{"compound": "rutile TiO2 with 2 Sc for Ti and 1 O vacancy in 8 formula units", "system": "lowest arrangement found, (101) film clamped to the lattice of RuO2, space group P1, the ideal rutile cell's axes", "method": "r2SCAN+rVV10", "remark": "not checked against measurements; the film keeps a shear from its dopants' order; undoped rutile TiO2 comes out much too soft; includes local shifts around the defects", "P_ionic from formal oxidation states [μC/cm²]": 7.1}
{"compound": "layered perovskite Sr5Ti4O13 (Ruddlesden-Popper) with 2 La and 2 Na in place of Sr for every 2 formula units", "system": "lowest-energy configuration found, zero stress, SG P1, ideal RP-cell axes a ≤ b", "method": "LDA", "remark": "not checked against measurements; the cell is polar, so this may be a frozen ferroelectric's response; includes local shifts around the defects", "P_ionic from formal oxidation states [μC/cm²]": 1.2}
{"compound": "perovskite-type SrHfO3 in which 1 Sr are replaced by Bi and 1 Sr by K, per 8 formula units", "system": "lowest-energy ordering sampled, stress-free Pm structure, pseudocubic axes labeled so that a ≤ b ≤ c", "method": "GGA-PBEsol", "remark": "not checked against measurements; the cell is polar, so this may be a frozen ferroelectric's response; includes local shifts around the defects", "P_ionic from formal oxidation states [μC/cm²]": 6.0}